DFT results

Crystal, Symmetry, System, Functional, Remark, Isotropic ²⁷Al hyperfine coupling a [MHz], Axial ²⁷Al hyperfine coupling b (A∥ = a + 2b) [MHz]
wurtzite AlN, P63mc, "Ca on Al's site next to Ca on Al's site, charge -1, spin 1/2, about Cs symmetry, nucleus: Al with 4 N at 1.84 to 1.91 Å, 2.99 Å from the atom with the most spin", r2SCAN on HSE06 geometries, the isotropic part lacks core polarization, 0.63, 0.41
corundum (alumina), -, "Re_Al center, charge +1, spin 3/2, about C3 symmetry, nucleus: Al with 6 O at 1.82 to 2.01 Å, 2.87 Å from the atom with the most spin, mean of 3 alike", PBEsol on HSE06 geometries, the isotropic part lacks core polarization, 7.28, 0.80